Simulation summary

With r2SCAN+U, we obtain for monoclinic Au₃FeO₆ [C2/m] a u_rms(Fe) along a at 298 K of 0.072 Å, a r.m.s. amplitude of vibration of iron parallel to the b axis at 298 K of 0.066 Å, an rms vibrational amplitude of iron in the c direction at 298 K of 0.081 Å, a u_rms(Au) along a at 298 K of 0.068 Å, a r.m.s. amplitude of vibration of gold parallel to the b axis at 298 K of 0.060 Å and an rms vibrational amplitude of gold in the c direction at 298 K of 0.072 Å.